Simulation summary

1. Co(CO)3(NO) adsorbed on Si-terminated CoSi2(111) precovered with 16.1 Si per nm², 1.12 nm² cell: r2SCAN+rVV10//rev-vdW-DF2 (remark: the same calculation in rev-vdW-DF2 missed its lab check on clean surfaces) E_ads (negative if bound) -1.09 eV
2. reaction RuCp2* + O* → Ru(Cp)* + cyclo[CH(O)CHCHCHCH]* on Ru(10-15): r2SCAN+rVV10//rev-vdW-DF2 (remark: this method puts whole depositions too far uphill) reaction energy for separately adsorbed reactants and products -0.34 eV
3. amorphous Si3N4 with 4.3 F and 4.3 NH per nm², reaction Mo(CO)6 → Mo(CO)5* + CO, 1.16 nm² cell: r2SCAN+rVV10 (remark: one patch of a glass that a learned potential made; the slab has a lower form) transition-state Bader charge of the reacting N atom -2.36 e, transition-state Bader charge of the reacting Mo atom 1.42 e, transition-state Bader charge of the reacting C atom 1.14 e
4. gas-phase reaction MoO2Cl → MoO2 + Cl: r2SCAN-D4//PBE0-D3(BJ) heat of reaction, ΔH, at 298 K 452.2 kJ/mol
5. α-cristobalite SiO2(101) terminated by 4.9 non-geminal single silanol groups per nm², reaction O-Sn(NMe2)3* + O3 → O-Sn(NMe2)2(NMeCH2-OOOH)* (oxidant's insertion; following O-H* + Sn(NMe2)4 → O-Sn(NMe2)3* + HNMe2; the grafted Sn is bonded to one O of the surface), 1.63 nm² cell: r2SCAN+rVV10 (remark: not checked against measurements) reaction energy relative to the separated reactants -2.50 eV, E(product, best site found) − E(separated reactants) -2.76 eV
6. *SiH3N(C(CH3)(NCH(CH3)2))(CH(CH3)2) → *iPr-amd + *SiH3 step on cobalt (0001), iPr-amd: N,N'-diisopropylacetamidinate: RPBE//rev-vdW-DF2 (remark: not checked against measurements) reaction energy for separately adsorbed reactants and products -0.82 eV
7. InGaZnO4 (space group P2/m, #10), pair made of an aluminum atom occupying a gallium lattice site and the hydrogen interstitial, Ga and Zn ordered in rows, charge +1, C1 but nearly Cs symmetry, local vibrational mode: the 3rd highest of 4: r2SCAN meta-GGA (remark: may lie within the host's longitudinal optical band) mode kinetic energy fraction on the defect Al 0.29, fraction of the mode's kinetic energy on an O atom 1.80 Å from the defect's Al (larger fraction of 2 such atoms) 0.25, mode kinetic energy fraction on O at 1.80 Å from the defect Al atom (lower value of 2 such neighbors) 0.20, mode kinetic energy fraction on the defect H 0.07
8. O-deficient site (V_O) with added H close to the a-Al2O3/a-InGaZnO4 interface, 2.0 Å into the amorphous Al2O3 from interface 1: HISS (remark: one site in one model; a lower structure may be missing; the passivant doesn't stay bonded at the defect; includes a wider rearrangement of the stack; its depth differs with its charge; not checked against measurements) dissociation energy for release of a free H atom, EF = E_VBM of a-InGaZnO4 7.28 eV, H binding energy with EF at midgap of a-InGaZnO4 (free-atom reference, positive = bound) 5.50 eV, detachment energy of hydrogen as a free atom when the Fermi level lies at the conduction band edge of amorphous InGaZnO4 3.73 eV
9. hcp Ti, averaged over orientations, single crystal with fully diffuse surfaces: RPBE + a Boltzmann size-effect model (remark: the lattice has imaginary phonons at 295 K in one or more functionals) ρ_film (5 nm, 295 K) 56.8 micro-ohm cm, ρ_film (10 nm, 295 K) 50.7 micro-ohm cm, ρ_film (20 nm, 295 K) 47.7 micro-ohm cm, ρ_film (50 nm, 295 K) 46.1 micro-ohm cm
10. AlN (space group F-43m, #216), extrinsic stacking fault on (111), repeated every 48 Å: r2SCAN meta-GGA (remark: not checked against measurements) calculated BGN 0.134 eV, VBM shift relative to the perfect crystal 0.128 eV, E_CBM − E_CBM(perfect crystal) -0.007 eV
11. SiH3 adsorbed on Mo(111), 1.2 nm² cell: optB88-vdW//rev-vdW-DF2 (remark: lies above a mixture of thinner and denser layers in rev-vdW-DF2) average formation energy per adsorbate at a coverage of 1.7 nm⁻², relative to gas-phase SiH4 and H2 -2.45 eV, average formation energy per adsorbate at a coverage of 2.5 nm⁻², relative to gas-phase SiH4 and H2 -2.53 eV, average formation energy per adsorbate at a coverage of 3.3 nm⁻², relative to gas-phase SiH4 and H2 -2.60 eV, average formation energy per adsorbate at a coverage of 4.2 nm⁻², relative to gas-phase SiH4 and H2 -2.62 eV
12. wurtzite-type Al0.75Sc0.25N with lanthanum substituted on 16.7% of the cation sites, (0001) film at -3% biaxial strain, one quasi-random Al28Sc12La8N48 cell: r2SCAN+rVV10 (remark: not checked against measurements) a-axis lattice parameter 3.263 angstrom, cell parameter c 5.363 angstrom
13. monoclinic HfO2, pair made of a lanthanum atom occupying a hafnium lattice site and the hydrogen interstitial, net spin 1 μB at charge -1 and 0 μB at charge -2, in a metastable form at charge -1: DD-r2SCAN (remark: one charge is never the lowest (negative U); such barriers missed their lab check, and real ones can be far lower) Eb,n (classical, CC diagram, q = -1 before capture) 0.38 eV, Marcus barrier height for electron trapping at the defect with charge -1 0.37 eV
14. an isolated pair of neutral O and Re atoms, lowest electronic state found, relative to the separate atoms: scalar-relativistic r2SCAN (remark: not checked against measurements; lacks spin-orbit coupling, which matters here) energy relative to the separated atoms at R = 1.4 Å -2.731 eV, energy relative to the separated atoms at R = 1.5 Å -4.729 eV
15. charge-compensated Fe-doped tetragonal Hf0.5Zr0.5O2 (P42/nmc) with Fe on 18.8% of cation sites and vacancies on 4.69% of O sites, stress-free, one quasi-random Hf13Zr13Fe6O61 cell: DFT (PBEsol) (remark: not checked against measurements; the tetragonal cell is distorted, and is tetragonal only on average) calculated band gap (counting any defect levels) 0.52 eV
16. gas-phase dissociation AlMe2(nPr) → AlMe(nPr) + CH3: CCSD(T)//ωB97X-D3(BJ) (remark: not checked against measurements) BDE at 0 K 3.55 eV
17. perovskite cell of 4 SrTiO3 units with 1 of its titanium atoms replaced by hafnium, (001) film clamped to the lattice of LaNiO3, space group P4: r2SCAN+rVV10 (remark: not checked against measurements; for one orientation of the dopants) O weight at the valence band maximum (VBM) 0.96, normalised weight w_Ti at the conduction band edge 0.96
18. the intermediate in the aqueous cleavage of the Si-O bond of Si(OH)2-O in the ring Si(OH)2O(SiH2O)2 (a cluster model of strained SiO2) by HF2⁻, 3 further explicit waters, etchant at 1 mol/L, associative path; at this point: adduct: B3LYP-D4/C-PCM Si–O distance to the leaving group 1.787 angstrom, length of the new Si-F bond 1.719 angstrom, bond angle between the newly attached and departing groups 176 °
19. non-crystalline In–Ga–Zn oxide with [In]:[Ga]:[Zn] = 5:1:6, Zn atom (bonded to 4 O; 3.44 Å from the defect) at an O vacancy holding one H (charge -1; as H on metal; the missing O was bonded to 1 In, 1 Ga and 2 Zn; nearest metals Zn at 2.0 Å, In at 2.1 Å, Zn at 2.3 Å, Ga at 2.4 Å and Zn at 2.9 Å): r2SCAN meta-GGA (remark: not checked against measurements; a learned potential made the glass; it may ionize in a larger cell; metals trap two of the electrons, and in HSE06 such forms are almost never as stable as charge +1; without the cell's charged background, about 0.2 eV higher per unit of positive charge; with the core hole its sign may differ) initial-state Zn 1s core-level shift (CLS) from the mean Zn binding energy in the defect-free film 0.02 eV, change in the atom's initial-state Zn 1s binding energy on introducing the defect 0.14 eV
20. gas-phase dissociative ionization e⁻ + TeHEt → TeH⁺ + C2H5 + 2 e⁻: r2SCAN-D4//ωB97X-D3(BJ) (remark: not checked against measurements) 0 K thermochemical limit for the reaction 10.99 eV
21. aqueous cleavage of the Si-N bond of Si(OSi(OH)3)(OH)2-NHSiH3 (a cluster model of nitride with silica on it) by water, 3 further explicit waters, in pure water, associative path: ωB97M-V/C-PCM//B3LYP-D4 (remark: this method missed its lab check; ωB97M-V's Si-N barriers are far below those from measured etch rates) Gibbs free energy barrier at 25 °C (largest rise from the reactants or any preceding minimum) 80.5 kJ/mol, log10 of the pseudo-first-order Eyring rate constant per bond in s⁻¹ at 25 °C in pure water -1.3
22. HfO2/SiO2/Si(001), O atom (bonded to 2 Si at 1.60 to 1.73 Å with an angle of 159°; 3.3 Å from the defect's centre; at the Si/SiO2 interface at the channel's upper face) at interstitial H (charge -1; 0.4 Å into the Si from the Si/SiO2 interface at the channel's upper face) in a stack: HSE06 ΔSCF (remark: atoms' shifts narrowly missed their lab check; one small model of the interface) shift in the oxygen 1s binding energy from its average in the interior of the amorphous SiO2 on the channel's upper face in the structure without the defect -2.33 eV
23. elementary step CH2CO* + * → CHCO* + H* on Ir(111): optB88-vdW//rev-vdW-DF2 (remark: not checked against measurements) reaction energy for separately adsorbed reactants and products -0.22 eV
24. 3-atom W nanocluster on OH- and H-functionalized Si(100)-(2×1) (one of each per dimer, all OH along one edge of the row), lowest form found, including any reaction with the surface: DFT (PBEsol) (remark: the same calculation in r2SCAN+rVV10 missed its lab check; it reacts with the surface, and a lower structure may well be missing) energy per atom relative to the bulk metal 2.67 eV, average binding energy per atom of the supported cluster, free-atom reference (positive = bound) 6.47 eV